First-principles data

With r2SCAN+rVV10, we obtain for the reaction Mo(C6H6)2 → Mo(C6H6)* + C6H6 on amorphous TiO2 surface bearing 4.1 OH groups per nm² (lateral cell area: 1.46 nm²) (remark: not checked against measurements; one patch of a glass that a learned potential made) a desorption energy of the gaseous product of 0.65 eV.
With optB88-vdW//r2SCAN+rVV10, we obtain for the reaction Mo(NMe2)3* + H2 → MoH(NMe2)2* + HNMe2 (with further changes of bonds) on hydroxylated monoclinic ZrO2(-111), with 4.5 bridging OH per nm², carrying the product of O-H* + Mo(NMe2)4 → O-Mo(NMe2)3* + HNMe2 (1.33 nm² cell) (remark: not checked against measurements; a structure isn't fully relaxed; other bonds change too; the precursor's own reaction is doubtful) a desorption energy of the gaseous product of 0.63 eV.